compound	symmetry	method	volume [Å³ per atom]
monoclinic Fe4Ba5CO13	Pm	PBE+U	15